amorphous GaF3, reaction Ga(Me2amd)* + 2 F* → Ga vacancy + GaF2(Me2amd)(g) (Me2amd = N,N'-dimethylacetamidinate) at a top Ga atom (originally bonded to 5 F), 1.39 nm² cell by r2SCAN+rVV10 (remark: not checked against measurements; one site of one small amorphous model) -> E_des of the etch product 3.13 eV
fluorinated α-Al2O3(0001), with 10.2 F per nm², reaction Al(SCH3)* + 2 F* → Al vacancy + AlF2(SCH3)(g) at a top Al atom (originally bonded to 3 F and 3 O), in a rebuilt form of the surface, 1.37 nm² cell by ωB97M-V//r2SCAN+rVV10 (remark: not checked against measurements; the surface has many rebuilt forms, and lower ones may exist) -> E_des of the etch product 5.39 eV
fluorinated m-ZrO2(-111) with 18.0 F/nm², reaction Zr(N2H4)2* + 4 F* → Zr vacancy + ZrF4(N2H4)2(g) at a top Zr atom (originally bonded to 6 F; already out on the surface, 6.4 Å from its lattice site), restructured surface, 1.33 nm² supercell by RPBE//r2SCAN+rVV10 (remark: not checked against measurements; includes a rearrangement of the surface; the surface has many rebuilt forms, and lower ones may exist; the surface is metastable, as it has a lower form) -> E_des of the etch product 0.30 eV
LaCl3(10-10), reaction La(dmpe)* + 3 Cl* → La vacancy + LaCl3(dmpe)(g) (dmpe = 1,2-bis(dimethylphosphino)ethane) at a top La atom (originally bonded to 8 Cl), 1.96 nm² cell by ωB97M-V//r2SCAN+rVV10 (remark: not checked against measurements) -> E_des of the etch product 5.76 eV
α-AlF3(01-12) at its fivefold-coordinated site, reaction Al(OiPr)3* → Al vacancy + Al(OiPr)3(g) at a top Al atom (originally bonded to 5 F), surface unit cell of 1.92 nm² by ωB97M-V//r2SCAN+rVV10 (remark: not checked against measurements; a state may be metastable) -> E_des of the etch product 5.32 eV
(111) BaF2 surface, reaction Ba(C2H5)* + F* → Ba vacancy + BaF(C2H5)(g) at a top Ba atom (originally bonded to 7 F), surface unit cell of 1.48 nm² by r2SCAN+rVV10 (remark: not checked against measurements) -> E_des of the etch product 5.66 eV
fivefold site of CrF3(01-12), reaction Cr(acac)2* + F* → Cr vacancy + CrF(acac)2(g) at a top Cr atom (originally bonded to 5 F), surface unit cell of 1.27 nm² by HSE06-D3(BJ)//r2SCAN+rVV10 (remark: not checked against measurements; a state may be metastable; crowded by its periodic images; includes a rearrangement of the surface) -> E_des of the etch product 5.80 eV
CoCl2(10-14) with a single extra CoCl2 formula unit, reaction CoH* + Cl* → CoHCl(g) at the added Co atom (originally bonded to 4 Cl), surface unit cell of 1.49 nm² by rev-vdW-DF2//r2SCAN+rVV10 (remark: not checked against measurements; a structure isn't fully relaxed; its electronic state is in doubt) -> E_des of the etch product 2.11 eV
NiCl2(10-14) with a single extra NiCl2 formula unit, reaction Ni(NMe3)* + 2 Cl* → NiCl2(NMe3)(g) at the added Ni atom (originally bonded to 4 Cl), surface unit cell of 1.44 nm² by RPBE//r2SCAN+rVV10 (remark: not checked against measurements) -> E_des of the etch product 0.34 eV
chlorinated monoclinic HfO2(-111), with 9.2 Cl per nm², reaction Hf(CH3COO)4* → Hf vacancy + Hf(CH3COO)4(g) at a top Hf atom (originally bonded to 4 O and 3 Cl), 1.31 nm² cell by HSE06-D3(BJ)//r2SCAN+rVV10 (remark: not checked against measurements; includes the strain of a crowded layer; may include a rearrangement of the surface) -> E_des of the etch product 3.89 eV
NiF2(110), reaction NiH2* → Ni vacancy + NiH2(g) at a top Ni atom (originally bonded to 5 F), 1.20 nm² cell by rev-vdW-DF2//r2SCAN+rVV10 (remark: not checked against measurements; another spin state is close in energy; its electronic state is in doubt) -> E_des of the etch product 4.64 eV
β-PbF2(111), reaction Pb(TMEDA)* + 2 F* → Pb vacancy + PbF2(TMEDA)(g) (TMEDA = tetramethylethylenediamine) at a top Pb atom (originally bonded to 7 F), 1.35 nm² cell by r2SCAN+rVV10 (remark: not checked against measurements; the vacancy's form may be peculiar to r2SCAN+rVV10) -> E_des of the etch product 2.50 eV
fluorinated rutile SnO2(110), with 9.3 F per nm², reaction Sn(acnac)* + 3 F* → Sn vacancy + SnF3(acnac)(g) (acnac = 4-iminopent-2-en-2-olate) at a top Sn atom (originally bonded to 5 O and 1 F), 1.29 nm² cell by HSE06-D3(BJ)//r2SCAN+rVV10 (remark: not checked against measurements; a state may be metastable; sensitive to the slab's thickness) -> E_des of the etch product 5.05 eV
MgO (100) surface, no adsorbates, reaction Mg(OiPr)2* + 2 H* (on O) → Mg vacancy holding 2 H + Mg(OiPr)2(g) at a top Mg atom (originally bonded to 5 O), surface unit cell of 1.41 nm² by rev-vdW-DF2//r2SCAN+rVV10 (remark: not checked against measurements; a state may be metastable) -> E_des of the etch product 3.74 eV
(001) CuCl2 surface, reaction Cu(NMe2)2* → Cu vacancy + Cu(NMe2)2(g) at a top Cu atom (originally bonded to 4 Cl), surface unit cell of 1.67 nm² by rev-vdW-DF2//r2SCAN+rVV10 (remark: not checked against measurements; a lower magnetic state may exist; a state may be metastable; another spin state is close in energy; its electronic state is in doubt) -> E_des of the etch product 2.31 eV
(10-14) MnCl2 surface, reaction Mn(CF3COO)2* → Mn vacancy + Mn(CF3COO)2(g) at a top Mn atom (originally bonded to 5 Cl), surface unit cell of 1.58 nm² by ωB97M-V//r2SCAN+rVV10 (remark: not checked against measurements) -> E_des of the etch product 3.08 eV
(0001) LaF3 surface, reaction La(NH2)2* + F* → La vacancy + LaF(NH2)2(g) at a top La atom (originally bonded to 9 F), surface unit cell of 1.33 nm² by ωB97M-V//r2SCAN+rVV10 (remark: not checked against measurements; a state may be metastable) -> E_des of the etch product 6.41 eV
FeCl2(10-14), reaction Fe(py)2* + 2 Cl* → Fe vacancy + FeCl2(py)2(g) (py = pyridine) at a top Fe atom (originally bonded to 5 Cl), 1.50 nm² cell by HSE06-D3(BJ)//r2SCAN+rVV10 (remark: not checked against measurements; includes a rearrangement of the surface; the vacancy's form may be peculiar to r2SCAN+rVV10) -> E_des of the etch product 2.78 eV
fivefold site of FeF3(01-12), reaction Fe(hfac)* + 2 F* → Fe vacancy + FeF2(hfac)(g) at a top Fe atom (originally bonded to 5 F), surface unit cell of 1.33 nm² by HSE06-D3(BJ)//r2SCAN+rVV10 (remark: not checked against measurements) -> E_des of the etch product 3.99 eV
(001) SnF4 surface, reaction Sn(N2H4)* + 4 F* → Sn vacancy + SnF4(N2H4)(g) at a top Sn atom (originally bonded to 6 F), surface unit cell of 1.65 nm² by rev-vdW-DF2//r2SCAN+rVV10 (remark: not checked against measurements) -> E_des of the etch product 3.89 eV
(110) CuCl surface, reaction Cu(PMe3)* + Cl* → Cu vacancy + CuCl(PMe3)(g) at a top Cu atom (originally bonded to 3 Cl), surface unit cell of 1.60 nm² by r2SCAN+rVV10 (remark: not checked against measurements; the whole slab distorted, so it may not be the real surface) -> E_des of the etch product 2.02 eV
δ-ZnCl2(100) surface, reaction Zn(py)2* + 2 Cl* → Zn vacancy + ZnCl2(py)2(g) (py = pyridine) at a top Zn atom (originally bonded to 4 Cl), surface unit cell of 1.82 nm² by ωB97M-V//r2SCAN+rVV10 (remark: not checked against measurements) -> E_des of the etch product 2.32 eV
amorphous ZrF4, reaction Zr(CO)* + 4 F* → Zr vacancy + ZrF4(CO)(g) at a top Zr atom (originally bonded to 6 F), 1.39 nm² cell by HSE06-D3(BJ)//r2SCAN+rVV10 (remark: not checked against measurements; one site of one small amorphous model) -> E_des of the etch product 2.73 eV
(111) SrF2 surface, reaction Sr(NH2)2* → Sr vacancy + Sr(NH2)2(g) at a top Sr atom (originally bonded to 7 F), surface unit cell of 1.29 nm² by ωB97M-V//r2SCAN+rVV10 (remark: not checked against measurements) -> E_des of the etch product 6.23 eV
CaF2(111), reaction Ca(TMEDA)* + 2 F* → Ca vacancy + CaF2(TMEDA)(g) (TMEDA = tetramethylethylenediamine) at a top Ca atom (originally bonded to 7 F), 1.52 nm² cell by RPBE//r2SCAN+rVV10 (remark: not checked against measurements) -> E_des of the etch product 3.12 eV
α-PdCl2(110) surface, reaction PdBr2* → Pd vacancy + PdBr2(g) at a top Pd atom (originally bonded to 4 Cl), surface unit cell of 1.55 nm² by r2SCAN+rVV10 (remark: not checked against measurements; another spin state is close in energy) -> E_des of the etch product 5.24 eV
(100)-oriented β-ZrF4 surface, reaction Zr(acnac)3* + F* → Zr vacancy + ZrF(acnac)3(g) (acnac = 4-iminopent-2-en-2-olate) at a top Zr atom (originally bonded to 6 F), surface unit cell of 1.54 nm² by RPBE//r2SCAN+rVV10 (remark: not checked against measurements; a state may be metastable; crowded by its periodic images) -> E_des of the etch product -1.72 eV
InF3(01-12), reaction In(CH3CN)* + 3 F* → In vacancy + InF3(CH3CN)(g) at a top In atom (originally bonded to 6 F), 1.17 nm² cell by rev-vdW-DF2//r2SCAN+rVV10 (remark: not checked against measurements) -> E_des of the etch product 4.06 eV
fluorinated β-phase Ga2O3(010) with 11.6 F per square nanometre, reaction Ga(acnac)3* → Ga vacancy + Ga(acnac)3(g) (acnac = 4-iminopent-2-en-2-olate) at a top Ga atom (originally bonded to 3 F and 2 O), surface unit cell of 1.37 nm² by RPBE//r2SCAN+rVV10 (remark: not checked against measurements; a state may be metastable; the surface is metastable, as it has a lower form) -> E_des of the etch product 1.54 eV
ZnF2(110) with a single extra ZnF2 formula unit, reaction Zn(Me2amd)2* → Zn(Me2amd)2(g) (Me2amd = N,N'-dimethylacetamidinate) at the added Zn atom (originally bonded to 5 F), surface unit cell of 1.65 nm² by rev-vdW-DF2//r2SCAN+rVV10 (remark: not checked against measurements) -> E_des of the etch product 2.72 eV
clean Y2O3(111) slab with the bixbyite structure, reaction Y(dmae)3* + 3 H* (on O) → Y vacancy holding 3 H + Y(dmae)3(g) (dmae = 2-dimethylaminoethoxide) at a top Y atom (originally bonded to 5 O), surface unit cell of 1.94 nm² by rev-vdW-DF2//r2SCAN+rVV10 (remark: not checked against measurements; a state may be metastable) -> E_des of the etch product 6.02 eV